Computed values

At the PET-OMat-S+D3(BJ) (machine-learned potential) level, HfZrS3Se (Pm) shows an average volume per atom of 22.5 A^3/atom.

According to HSE06 hybrid DFT, InGaO$_{3}$ II (remark: without LO-TO splitting) has a top zone-centre optical mode of 680 cm⁻¹.

At the DFT (PBEsol) level, Na$_{2}$YBiTe$_{4}$ (P2/m, No. 10) shows a formation enthalpy of -0.92 eV per atom.

At the rVV10 level, SiTe (Cmc2$_{1}$, No. 36) (-2% (010) biaxial strain) shows an average volume per atom of 28.8 A^3/atom.

At the optPBE-vdW level, Mg$_{4}$SSe$_{3}$ (Pm$\bar{3}$m, No. 221) (-1.6% axial strain in the [110] direction) shows an energy relative to the unstrained structure of 1.877 meV atom⁻¹ and a uniaxial stress σ (positive in tension) of -1.855 GPa.

According to r²SCAN+D3(BJ), TaSe$_{2}$ (P$\bar{6}$m2, No. 187) (-2% (0001) biaxial strain) (remark: without LO-TO splitting) has a top zone-centre optical mode of 280 cm⁻¹.

According to r2SCAN meta-GGA, Ca$_{2}$AlTaO$_{6}$ (Fm$\bar{3}$m, No. 225) (keeping the Sr$_{2}$AlTaO$_{6}$ lattice) has a softest optical mode frequency at q = 0 (negative if unstable) of -173.6 cm⁻¹.

According to r2SCAN meta-GGA, BaCaZn$_{2}$Ge$_{2}$ (P$\bar{3}$m1, No. 164) has a softest optical mode frequency at q = 0 (negative if unstable) of 75.18 cm⁻¹.

At the PET-MAD-S 1.6+D3(BJ) (machine-learned potential) level, chalcopyrite MgSiAs2 (I-42d) shows a formation enthalpy of -0.41 eV per atom.

According to HSE06 hybrid DFT, In$_{4}$NP$_{3}$ (R3m, No. 160) has a theoretical electronic band gap of 0.00 eV.

At the DFT (PBEsol) level, YScZr (P3m1, No. 156) shows a ⟨ρλ⟩ (orientational average) of 13.94 10⁻¹⁶ Ω m², a resistivity–mean free path product in the basal plane of 11.34 10⁻¹⁶ Ω m², a product of resistivity and electron mean free path along the c direction of 25.82 10⁻¹⁶ Ω m², a Voigt-Reuss-Hill Poisson ratio ν$_{VRH}$ of 0.287, a polycrystalline longitudinal elastic wave velocity v$_{l}$ of 4.432 km/s and a speed of sound (shear waves, polycrystal) of 2.422 km/s.

According to DFT-LDA, BaCdIn$_{3}$ (I$\bar{4}$m2, No. 119) (+2% axial strain in the [100] direction) has a density of electronic states g(E) within roughly 0.2 eV on either side of the Fermi level of 0.378 states/eV per atom.

At the r2SCAN meta-GGA level, Zn$_{5}$S$_{2}$SeTe$_{2}$ (R3m, No. 160) (+0.5% axial strain in the [1$\bar{1}$00] direction) (remark: without LO-TO splitting) shows a top zone-centre optical mode of 327 cm⁻¹.

At the DFT-LDA level, Ti6TeSe3 (Amm2) (remark: doubtful: it includes the strain energy of another functional's geometry) shows a formation enthalpy of -0.87 eV per atom.

According to PET-MAD-S 1.6 (machine-learned potential), ε-Ag$_{3}$Sn (Pmmn, No. 59) (+1.5% axial strain in the [010] direction) has a softest optical mode frequency at q = 0 (negative if unstable) of 58.42 cm⁻¹.

According to DFT (PBEsol), ZnAgVO$_{4}$ (I$\bar{4}$, No. 82) has an average volume per atom of 14.9 A^3/atom.

According to r²SCAN+SOC, SrCaPt2Ga2 (P-3m1) has a formation enthalpy of -0.89 eV per atom.

According to HSE06 hybrid DFT, CsNaMg$_{2}$Sb$_{2}$ (P$\bar{3}$m1, No. 164) (remark: without LO-TO splitting) has a top zone-centre optical mode of 254 cm⁻¹.

According to PBEsol+D3, Ag$_{2}$CdPbS$_{2}$Se$_{2}$ (Fmm2, No. 42) (remark: doubtful: it includes the strain energy of another functional's geometry) has a formation enthalpy of -0.22 eV per atom.

At the PET-MAD-S 1.6 (machine-learned potential) level, HgBe$_{2}$SSe$_{2}$ (P3m1, No. 156) shows a Hill shear modulus of 34.39 GPa, a Hill-averaged Young's modulus of 87.33 GPa, a c$_{11}$ of 97.75 GPa, a c$_{12}$ of 35.10 GPa, a c$_{13}$ of 38.43 GPa and a c$_{33}$ of 166.1 GPa.

According to DFT-LDA, epsilon-TaN (P$\bar{6}$2m, No. 189) has a density of electronic states g(E) within roughly 0.2 eV on either side of the Fermi level of 0.098 states/eV per atom.

At the MACE-MPA-0 (machine-learned potential) level, SrNiAlGe2 (I4mm) shows an average volume per atom of 19.6 A^3/atom.

According to PET-OMat-S (machine-learned potential), TiIrPtCo (Pmmm) has a formation enthalpy of -0.66 eV per atom.

At the DFT-LDA level, Ti2Hf3WC3 (P3m1) shows an average volume per atom of 14.0 A^3/atom.